Within LAK with a full core hole on r²SCAN geometries, an O atom (neighbours Ga at 1.83 Å (which has 4 O), Zn at 1.93 Å (5 O), In at 2.05 Å (5 O)) in a-InGaZnO$_4$ obtained at a quenching rate of 3 K ps⁻¹ (melt-quench model no. 3, without defects, 1 eV smearing, energy calibration from the experimental ZnO peak position) (remark: not checked against measurements; a learned potential made the glass) is found to have a peak absorption cross section at the oxygen K edge (1st peak out of 3) of 1.22 Mb, a cross section at the 2nd of 3 maxima in the O K-edge NEXAFS of 0.40 Mb and an O K-edge XANES peak cross-section (peak 3 of 3) of 0.37 Mb.